DFT-PBEsol run on MnAl5 (P-62m), neutral Al vacancy (next to 10 Al and 2 Mn), 36-atom cell, Mn-rich (remark: doubtful) finished: E_f = 1.33 eV
DFT-PBEsol run on Hf2SSe3 (P3m1), neutral Se vacancy (site 2 of 3), 24-atom cell (remark: doubtful: the moment doesn't fit the electron count, so bands are partly filled on this k-mesh) finished: cell spin magnetic moment = 1.55 μB, maximum site-projected spin moment = 0.492 μB
HSEsol run on AuAg₄In(11-20) slab (P3m1), film thickness 5.9 Å finished: calculated band gap Eg = 0.00 eV
DFT (LDA) run on Co₄NiPtAl₆ (C2/m) (remark: doubtful: it includes the strain energy of another functional's geometry) finished: ΔHf = -0.68 eV per atom
DFT (r2SCAN) run on In₃Ga₃P₄As₂ (P1), germanium substitutional on arsenic (site 1 of 2), 1 in every 6 substituted finished: lattice parameter along the a axis = 4.043 Å, cell parameter along the b axis = 8.183 Å, c = 9.127 Å, average bond length at the dopant site (4 nearest neighbors) = 2.510 Å, volume change per atom = -0.063 %
PET-OMat-S (machine-learned potential) run on Sc₆As₅Te (C2/m), tungsten substitutional on scandium (site 2 of 2), 1 in every 18 substituted finished: substitution energy = 4.42 eV
DFT (r2SCAN) run on LiTaCoAl (F-43m), neutral tantalum antisite on the lithium site, 32-atom supercell finished: cell spin magnetic moment = 2 μB, maximum site-projected spin moment = 0.637 μB
DFT-PBEsol run on In4AlSb5 (I-4m2), (100) surface, 9.1 Å film finished: surface energy γ = 0.46 J m-2
SevenNet-0 (machine-learned potential) run on KCd₂F₅ (Immm) finished: ΔHf = -2.31 eV per atom
EAM (force field) run on WPd₈(110) slab (I4/mmm), film thickness 17.4 Å finished: surface energy γ = 1.36 J m-2
PBEsol+DMFT run on Y₂CoSi₂ (C2/m) finished: largest persistent d-electron local moment in the paramagnet = 0.274 μB, largest unscreened (instantaneous) d-shell local moment = 1.434 μB, quasiparticle mass renormalization = 1.200
vdW-DF3-opt1 run on MgTaIr₂(110) slab (P4/mmm), film thickness 8.5 Å (remark: doubtful: it includes the strain energy of another functional's geometry) finished: surface energy γ = 2.39 J m-2
PBE0 run on Na₃AsSe₃ (R3c), silicon substitutional on arsenic, 1 in every 4 substituted finished: calculated width of the largest electronic gap close to EF = 2.319 eV, calculated E_LUMO − E_HOMO = 2.319 eV, cell spin magnetic moment = 1 μB, maximum site-projected spin moment = 0.201 μB
DFT-PBEsol run on Nb₃B₂ (P4/mbm) finished: V/N = 12.4 Å³ per atom
B3LYP run on Cd₆S₂SeTe₃ (P3m1), neutral sulfur-site vacancy (site 2 of 2), 36-atom supercell finished: calculated width of the largest electronic gap close to EF = 1.196 eV, calculated E_LUMO − E_HOMO = 1.196 eV
DFT (r2SCAN) run on VSnPt2Se8 (P2/m), Bi substituting for Sn, 1 in 4 (remark: doubtful: the cells may differ in a second way, such as a distortion that only some of them made, so their differences needn't come from the stated change) finished: mean density of states in a window of roughly ±0.4 eV centred on EF = 0.308 states/eV per atom, spin polarisation of the electronic states near the Fermi level = 42.88 %, cell spin magnetic moment = 4.917 μB, maximum site-projected spin moment = 1.530 μB